{"compound": "Sc₂MoGa₅ intermetallic", "space_group": "I4mm, No. 107", "system": "Mg atom occupying a Sc lattice site (Mg_{Sc}), substitution level 1/8", "method": "DFT (PBEsol)", "substitution energy [eV]": 1.36}